Calculated properties

r²SCAN+U run on cubic CaCu3O4 in Pm-3n, No. 223 (remark: with a line 98% as strong at 510 cm⁻¹) finished: frequency of the strongest infrared line = 403 cm⁻¹